Simulation summary

HSE06 predicts that MoPt4Ni3 [C2/m] has a near-Fermi-level density of states (DOS, window half-width ≈ 0.4 eV) of 0.343 states/eV per atom, a spin polarisation near the Fermi level of -3.76 % and a maximum local spin moment of 1.351 Bohr magnetons.